First-principles data

Crystal  Space group  Case  Theory  ρ [g cm⁻³]  E_coh per atom [eV per atom]  Fermi-level density of states [per eV per atom]
Hf12Mg4ON15  I4/mmm  spin-unpolarized  r²SCAN  11.33  6.81  0.162